First-principles data

LDA (VWN) predicts that ordered Bi2Te2Se0.5S0.5 (space group P2/m, #10) (remark: doubtful: it includes the strain energy of another functional's geometry) has a mixing energy relative to Bi2Te2Se and Bi2Te2S in the R-3m structure of 2.287 meV per atom.